When Ba2Sr2Sn3Si5 (space group Cm) is calculated with DFT (r2SCAN), the shortest Ba–neighbor distance in the first coordination shell is 3.141 Å and the longest Ba–neighbour distance in the first coordination sphere is 3.479 Å.

When Ba2 La1 Nb1 O6 (space group No. 12) is calculated with DFT (PBE), the shortest Ba–neighbor distance in the first coordination shell is 2.716 Å and the longest Ba–neighbour distance in the first coordination sphere is 2.840 Å.